crystal	symmetry	case	method	remark	ionization potential [eV]
BSb	-	sheet	RPBE	-	4.33
MgGeN<sub>2</sub> (magnesium germanium nitride)	P3m1, trigonal	(11-20) facet, 9.6 Å thick layer	r²SCAN	-	4.96
W<sub>2</sub>MoTe<sub>2</sub>SSe<sub>3</sub>	-	freestanding sheet	GGA-PBE	doubtful	4.89
MgSnAs<sub>2</sub>	R3m, rhombohedral	(11-20) facet, 8.6 Å thick layer	GGA-PBE	-	5.11